r²SCAN gives HfLiCsTe₃ (space group Cmcm) a volume of 33.5 Å³/atom.
r2SCAN+rVV10 predicts that SrCs₂H₂F₂ (space group Pbam) has a volume of 24.5 Å³/atom.
full matrix elements in PBEsol, on HSE06's bands predicts that NbKS₂ (space group P6₃/mmc) (carriers: electrons) has an electron mobility calculated with full electron–phonon matrix elements of 76 cm²/Vs.
HSE06 gives AlInHgTe₄ (space group I-4) a computed smallest direct band-gap energy E_g,dir of 1.53 eV.